First-principles data

Task: estimate the r2SCAN+rVV10 result for ScGa3Se2Te4 (R3m) (on the lattice of ScSb3Se2Te4).
Answer: average nearest-neighbor distance 2.795 Å and Ga-site bond length averaged over the 6 nearest neighbours 2.860 Å

Task: estimate the GW (G0W0 from HSE06) result for Ca1 Se4 Zn3 (No. 6).
Answer: theoretical lowest direct bandgap 2.910 eV

Q: What does EAM (force field) give for Al4 Cu1 Pd3 Zr4 (No. 10)?
A: The average volume per atom is 17.7 Å^3/atom.

Q: What does PBEsol give for IrPTe (Pmn21)?
A: The frequency of the lowest Γ-point optical mode (negative values denote imaginary frequencies) is 100.7 cm-1.

Q: What does r2SCAN give for As3 B1 N4 (No. 215)?
A: The average volume per atom is 11.8 Å^3/atom.

Task: estimate the EV93 result for Mg3 Pb1 Se1 Te3 (No. 25).
Answer: ε<sub>∞</sub> (isotropic average) 5.665 and long-wavelength index of refraction (isotropic average) 2.380

Q: What does PET-OMat-S+D3(BJ) (machine-learned potential) give for LaLuO3 (R-3)?
A: The orientation-averaged phonon thermal conductivity at 300 K is 6.932 W/(m K), the κ<sub>ph</sub>(300 K) perpendicular to the c axis is 7.217 W/(m K), the κ<sub>L</sub> along the c axis at 300 K is 6.362 W/(m K) and the mean κ<sub>lat</sub> of the monoisotopic crystal at T = 300 K is 6.933 W/(m K).

Q: What does r2SCAN+D3(BJ) give for Sc2In2AlN5 (R3m)?
A: The theoretical lowest direct bandgap is 2.773 eV.

Q: What does PBEsol+D3(BJ) give for Al2 As1 Sb1 (No. 31)?
A: The theoretical lowest direct bandgap is 0.881 eV.

Task: estimate the r2SCAN result for Hf1 Ru1 Y4 (No. 123).
Answer: theoretical density 6.428 g/cc, average nearest-neighbor distance 3.113 Å, unit-cell parameter a 3.386 Å, c lattice constant 14.31 Å and mean first-shell distance ⟨R⟩ for the Y site 3.493 Å

Q: What does HSE12 give for Al1 In3 N3 P1 (No. 156)?
A: The theoretical band-gap energy is 0.00 eV.

Task: estimate the PBEsol result for Al1 Cl5 Cs2 (No. 123) (remark: doubtful).
Answer: directionally averaged hole effective mass (harmonic mean) 1.699 m₀

Task: estimate the PBEsol+DMFT result for Co1 Hf1 Ru1 Si1 (No. 216).
Answer: largest paramagnetic-state d-shell local moment at long times 0.562 Bohr magnetons, maximum instantaneous local moment of a d shell 1.456 Bohr magnetons and quasiparticle mass renormalization 1.804

Q: What does SCAN+rVV10 give for Cd2 Mg1 Se4 Zn1 (No. 160)?
A: The conduction-band effective mass is 0.12 m₀.

Task: estimate the r2SCAN result for MgHgZn2Te4 (P-4m2) (on the lattice of CdHgZn2Te4).
Answer: frequency of the lowest Γ-point optical mode (negative values denote imaginary frequencies) 27.08 cm-1

Q: What does HSE06 give for ZrOsSi (P-62m)?
A: The average volume per atom is 15.8 Å^3/atom.